Computed values

| Compound | Symmetry | Case | Functional | Remark | Result |
|---|---|---|---|---|---|
| monoclinic Hf2ZrTi3N6 | Cm, no. 8 | -2% isotropic strain within the (001) plane | MACE-MPA-0 (machine-learned potential) | - | E_strain 12.28 meV/atom; mean in-plane stress σ∥ (positive = tensile) -9.103 GPa |
| monoclinic In2GaAlAs4 | Pm, no. 6 | (001)-plane biaxial strain: +2%, cell clamped out of plane | DFT-PBE | - | E_strain 8.009 meV/atom; mean in-plane stress σ∥ (positive = tensile) 2.463 GPa |
| orthorhombic Si9C | Imm2, no. 44 | +6.75% [001]/[010] shear strain | SevenNet-l3i5 (machine-learned potential) | - | E_strain 15.46 meV/atom; σ_shear 3.948 GPa |
| tetragonal HfZr2TiO8 | P-42m, no. 111 | +0.75% uniaxial deformation along [001] | DFT-PBEsol | - | E_strain 0.514 meV/atom; uniaxial stress σ (positive in tension) 2.302 GPa |
| orthorhombic Ba4Ti3O10 | Cmce, no. 64 | -2.25% uniaxial deformation along [010] | rigid-ion Morse (force field) | doubtful | E_strain 4.761 meV/atom; uniaxial stress σ (positive in tension) -5.026 GPa |
| tetragonal Sr2MoCrO6 | P4/mmm, no. 123 | (001)-plane biaxial strain: +2%, cell clamped out of plane | PET-OMat-S (machine-learned potential) | not the ground state | E_strain 10.66 meV/atom; mean in-plane stress σ∥ (positive = tensile) 6.448 GPa |
| trigonal K2PdC2 | P-3m1, no. 164 | (10-10)-plane biaxial strain: -2.25%, cell clamped out of plane | DFT-PBEsol | - | E_strain 13.99 meV/atom; mean in-plane stress σ∥ (positive = tensile) -4.434 GPa |
| monoclinic CaCH2O3Cl | C2/m, no. 12 | (001)-plane biaxial strain: +2%, cell clamped out of plane | PET-MAD-S 1.6 (machine-learned potential) | - | E_strain 4.186 meV/atom; mean in-plane stress σ∥ (positive = tensile) 2.705 GPa |
| monoclinic Hf3NbN4 | C2/m, no. 12 | (010)-plane biaxial strain: +2.4%, cell clamped out of plane | PET-OMat-S (machine-learned potential) | - | E_strain 23.68 meV/atom; mean in-plane stress σ∥ (positive = tensile) 13.04 GPa |
| orthorhombic Bi4O4Cl3Br | Amm2, no. 38 | +1.5% isotropic strain within the (001) plane | SevenNet-0+D3(BJ) (machine-learned potential) | - | E_strain 3.243 meV/atom; mean in-plane stress σ∥ (positive = tensile) 1.798 GPa |
| CdHgSTe | P3m1 | +2.4% uniaxial strain along [0001], other dimensions held | DFT-PBEsol | - | E_strain 3.939 meV/atom; uniaxial stress σ (positive in tension) 1.896 GPa |
| monoclinic IrCoSi2 | P21, no. 4 | +1.2% isotropic strain within the (001) plane | DFT-PBEsol | - | E_strain 3.297 meV/atom; mean in-plane stress σ∥ (positive = tensile) 3.727 GPa |
| α-GeSe | - | -0.75% uniaxial deformation along [001] | r2SCAN+rVV10 | - | E_strain 0.146 meV/atom; uniaxial stress σ (positive in tension) -0.174 GPa |
| orthorhombic BaPbZr2O6 | Pmm2, no. 25 | +3% isotropic strain within the (100) plane | DFT-PBEsol | - | E_strain 19.01 meV/atom; mean in-plane stress σ∥ (positive = tensile) 6.398 GPa |
| MoSeTe | - | nanosheet, +2% in-plane biaxial strain | Stillinger-Weber (force field) | - | E_strain 9.526 meV/atom; mean normal membrane stress (tension positive) 2.140 N/m |
| orthorhombic Ti2CdPb | Pmmm, no. 47 | (001)-plane biaxial strain: +1.5%, cell clamped out of plane | PET-OMAD-S (machine-learned potential) | - | E_strain 5.447 meV/atom; mean in-plane stress σ∥ (positive = tensile) 2.960 GPa |
| rhombohedral Cu2InAlO4 | R-3m, no. 166 | +1% uniaxial deformation along [0001] | DFT-PBEsol | - | E_strain 1.246 meV/atom |
| trigonal In3P2As | P3m1, no. 156 | -1% isotropic strain within the (0001) plane | DFT (LDA) | - | E_strain 2.539 meV/atom; mean in-plane stress σ∥ (positive = tensile) -1.445 GPa |
| ScInN2 | Cm | -3.6% uniaxial strain along [100], other dimensions held | DFT-PBEsol | doubtful | E_strain 18.19 meV/atom |
| cubic perovskite BaZrO3 | - | +1% isotropic strain within the (110) plane | rigid-ion Morse (force field) | - | E_strain 3.068 meV/atom; mean in-plane stress σ∥ (positive = tensile) 3.270 GPa |
| In2GaSe3 | C2/m | -4.5% biaxial strain in the (001) plane, other dimensions held | DFT (LDA) | - | E_strain 47.36 meV/atom; mean in-plane stress σ∥ (positive = tensile) -7.782 GPa |
| wurtzite BeTe | - | -1.5% isotropic strain within the (0001) plane | DFT-PBE | - | E_strain 5.120 meV/atom; mean in-plane stress σ∥ (positive = tensile) -2.249 GPa |
| L10 NiCu | - | -0.8% isotropic strain within the (001) plane | EAM (force field) | - | E_strain 0.875 meV/atom; mean in-plane stress σ∥ (positive = tensile) -1.552 GPa |
| monoclinic NiPS3 | C2/m, no. 12 | +2% uniaxial deformation along [100] | vdW-DF-cx | not the ground state; doubtful | E_strain 2.338 meV/atom; uniaxial stress σ (positive in tension) 2.314 GPa |
| CsGaS2-mC16 | - | (001)-plane biaxial strain: +2.4%, cell clamped out of plane | RPBE | - | E_strain 2.858 meV/atom; mean in-plane stress σ∥ (positive = tensile) 0.462 GPa |
| TaSnS4 | - | nanosheet, -1.2% in-plane biaxial strain | DFT (LDA) | doubtful | E_strain 3.274 meV/atom |
| tetragonal ordered Hf0.5Zr0.5O2 | I41/a, no. 88 | +2.4% uniaxial deformation along [001] | DFT-PBEsol | - | E_strain 5.228 meV/atom; uniaxial stress σ (positive in tension) 6.532 GPa |
| tetragonal Cu2Co2AsSb | P4mm, no. 99 | +1.5% uniaxial deformation along [110], cell otherwise fixed | SevenNet-l3i5 (machine-learned potential) | - | E_strain 1.362 meV/atom; uniaxial stress σ (positive in tension) 1.947 GPa |
| MgTe | Fm-3m | -1% uniaxial strain along [111] | PET-OMAD-S+D3(BJ) (machine-learned potential) | - | E_strain 0.531 meV/atom; uniaxial stress σ (positive in tension) -0.702 GPa |
| rhombohedral SrCaSTe | R3m, no. 160 | +2% uniaxial deformation along [0001], cell otherwise fixed | DFT-PBE | - | E_strain 2.310 meV/atom; uniaxial stress σ (positive in tension) 1.418 GPa |
| rhombohedral LaBiAl2O6 | R32, no. 155 | +0.75% isotropic strain within the (0001) plane | PET-OMAD-S (machine-learned potential) | - | E_strain 1.633 meV/atom; mean in-plane stress σ∥ (positive = tensile) 3.185 GPa |
| Sr3HfZr2O9 | P4/mmm | -1% uniaxial strain along [001] | DFT-r2SCAN | - | E_strain 1.566 meV/atom; uniaxial stress σ (positive in tension) -3.413 GPa |